Computed values

Fe2 Pd9 V1 (P4/mmm, #123)
functional: r²SCAN
ħω_p: 3.40 eV
root mean square (RMS) electron velocity on the Fermi surface: 3.33 ×10⁵ m/s
ρλ: 16.3 ×10⁻¹⁶ Ω m²
minimum unscreened plasma frequency: 2.18 eV
Drude plasma energy (maximum over directions): 3.87 eV
ρλ product along the best axis: 13.1 ×10⁻¹⁶ Ω m²

KLiSeO3·2H2O (P1)
functional: r²SCAN
m_h* along a: 1.8 m_0
hole mass 10° off [01−1]: 27 m_0

In1 Pt4 Sr1 (F-43m, #216)
functional: r²SCAN
reflectance (λ = 450 nm): 63 %
reflectance (λ = 550 nm): 60 %
reflectance (λ = 633 nm): 57 %
reflectance (λ = 650 nm): 56 %

Au4 Ca5 (P2_1/c, #14)
functional: r²SCAN
average Bader volume of Ca: 15.1 Å³
average Bader volume of Au: 40.0 Å³